Within TASK, interstitial H near the orthorhombic HfO2(100)/amorphous Al2O3 interface (depth of 3.5 Å in amorphous Al2O3 from interface 1, 1 O neighbor(s) in charge state +1, 2 Al neighbor(s) in charge state -1) (remark: one site in one model; its depth differs with its charge; the same calculation in HSE06 missed its lab check) is found to have a Fermi energy, from the orthorhombic HfO2 VBM, at which charge states +1 and -1 are equally stable of 3.48 eV.

Within HSE, an O vacancy with 2 La in place of 2 Hf beside it near the interface of orthorhombic HfO2(100) on amorphous SiO2 (0.3 Å into the orthorhombic HfO2 from interface 1) (remark: one site in one model; this method missed its lab check) is found to have a Fermi energy, from the orthorhombic HfO2 VBM, at which charge states 0 and -2 are equally stable of 4.81 eV.